With ωB97M-V//ωB97X-D3(BJ), we obtain for gaseous TaS (name: tantalum monosulfide) (remark: a ground state's spin is unsure) a spin multiplicity of the ground state of 2.
Calculations on an O atom (bonded to 2 In and 2 Ga at 1.91 to 2.28 Å) in amorphous In-Ga-O with In:Ga = 1:2 (defect-free quenched configuration #2) with r²SCAN with semicore states (remark: such values missed their lab check; a learned potential made the glass) yield a ¹⁷O quadrupolar coupling constant C_Q of 2.34 MHz.
With DFT-r2SCAN, we obtain for a C-for-Si substitution in hafnium disilicide (HfSi2) in Cmcm (4c Si position, closest atom Si at 2.39 Å) (remark: not checked against measurements) a defect formation energy relative to the lowest-energy C site at the Hf-rich limit where a native defect becomes spontaneous of 0.00 eV, a defect formation energy relative to the lowest-energy C site at the Si-rich limit where a native defect becomes spontaneous of 0.96 eV and an E_f − E_f,min for C sites at mid-range chemical potentials of 0.00 eV.
Calculations on interstitial H in amorphous In-Ga-Zn oxide (In:Ga:Zn = 1:1:2) (mean over sites) with DD-PBE0 (remark: a learned potential made the glass; not checked against measurements; only 11 of 32 sites gave a value; in r2SCAN it would probably ionise first at some sites; a larger cell would probably lower r2SCAN's barrier at most sites) yield a minimum barrier for a single hop converting M–H to hydroxyl, q = -1 of 1.32 eV.